Simulation summary

Nb3Mo (Immm); HSE06; enthalpy of formation: -0.09 eV/atom
GeBiTe$_{3}$ (R$\bar{3}$, #148); r²SCAN+D3(BJ)-ATM; atomic volume: 34.2 A^3/atom
2H-SnS2 (P-3m1), -0.8% uniaxial strain along [11-20]; HSE06+BSE; electron–hole binding energy of the lowest direct excitonic state: 0.321 eV
strontium tin sulfide (SrSnS$_{2}$) (P4/mmm, #123), in the CaSnS$_{2}$ lattice; optB88-vdW; wavenumber of the lowest-lying optical phonon at the Brillouin zone centre (negative if imaginary): -25.20 cm⁻¹